[GGA-PBE] Mg3Cd3SeTe5 (P3m1, No. 156), +4.5% shear deformation between [11-20] and [1-100]: reciprocal of the direction-averaged inverse hole effective mass = 0.304 m₀, strain energy per atom = 2.726 meV per atom, σ_shear = 0.570 GPa
[LDA] Li3PS2Se2 (Fmm2, No. 42) (remark: doubtful: it relaxed to a cell whose proportions differ from the given one's by over 8%): reciprocal of the direction-averaged inverse hole effective mass = 0.627 m₀